First-principles data

| compound | system | functional | remark | result |
|---|---|---|---|---|
| single silicon solute atom on a substitutional site 2.2 Å below the (111) surface of rhodium | - | rev-vdW-DF2 | this method missed its lab check on pure metals | energy to replace one rhodium atom with silicon using the elemental solids as reservoirs -1.50 eV; E_seg (vs. equivalent site 4.3 Å deep, negative when this site is preferred) -0.37 eV |
| single Sb_Si defect 0.5 Å beneath the Si-terminated t-MoSi2(112) surface | - | RPBE on rescaled rev-vdW-DF2 geometries | the same calculation in rev-vdW-DF2 missed its lab check on pure metals | E_form(Sb_Si) with respect to SbH3(g) − 3/2 H2(g) and solid Si -1.02 eV; E_seg (vs. equivalent site 4.4 Å deep, negative when this site is preferred) -1.85 eV |
| I in place of one Ru atom 2.1 Å below the Ru(0001) surface | - | BEEF-vdW on rescaled rev-vdW-DF2 geometries | the same calculation in rev-vdW-DF2 missed its lab check on pure metals | substitution energy of I for Ru (I referenced to gas-phase HI minus ½ H2, Ru to solid Ru) 3.70 eV; E_seg (vs. equivalent site 4.2 Å deep, negative when this site is preferred) 0.05 eV |
| substitutional Sn at the Si site 2.5 Å below the Ni/Si-terminated NiSi(111) surface | cell edges b₀ < a₀ < c₀ | RPBE on rescaled rev-vdW-DF2 geometries | the same calculation in rev-vdW-DF2 missed its lab check on pure metals | substitutional energy of Sn at the Si site (reference states: crystalline α-Sn and Si) 1.23 eV; E_seg (vs. equivalent site 4.9 Å deep, negative when this site is preferred) -0.04 eV |